First-principles data

At the r2SCAN meta-GGA level, cubic Nb-Li compound NbLi7 (#225) shows a formation energy from the elements of 0.47 eV per atom.
According to DFT (PBEsol), orthorhombic CrWN2 (chromium tungsten nitride) (#25) (+1.6% (001) biaxial strain) has an average volume per atom of 9.3 Å³/atom.
According to TASK, C6H18Cr2N12 (R-3) has a magnetic moment per atom of 0.16 Bohr magnetons per atom.
According to r2SCAN meta-GGA, hexagonal Sc-Ti-Cu compound ScTiCu (#189) has a density ρ of 4.866 g/cm³, a ⟨dNN⟩ of 2.574 angstrom, a unit-cell parameter a of 6.498 angstrom, a c lattice constant of 4.378 angstrom and a mean radius of the first coordination shell around the copper site of 2.618 angstrom.
According to SevenNet-l3i5 (machine-learned potential), tetragonal Fe6Ga2N (iron gallium nitride) (#123) has a bulk elastic modulus of 196 GPa.
According to DFT (PBEsol), rhombohedral BaAl2ZrO6 (barium aluminum zirconium oxide) (#155) has a harmonic average of the effective mass of holes over crystal directions of 1.028 m₀.
At the TPSS level, tetragonal Nb-Pb compound Nb2Pb (#139) shows a density of states within about 0.2 eV of the Fermi energy of 0.471 states/eV per atom and an average Fermi velocity of 4.404 10⁵ m/s.
At the DFT (PBEsol) level, Mg2Al (P21/m) shows an average volume per atom of 20.5 Å³/atom.